{"formula": "AuAsO2", "sg": "R-3m", "xc": "MACE-MPA-0 (machine-learned potential)", "energy of formation [eV/atom]": -0.57}
{"formula": "WMo2Si6", "sg": "C222", "case": "-4.5% axial strain in the [010] direction", "xc": "r²SCAN", "remark": "doubtful: the gap is so narrow that the bands may be crossed or inverted", "calculated smallest direct gap [eV]": 0.624}